Formula & Symmetry & Method & Cell volume per atom [Å³ per atom] \\
\hline
Mn4NiIr2Ga & I-4m2 & r²SCAN & 13.4 \\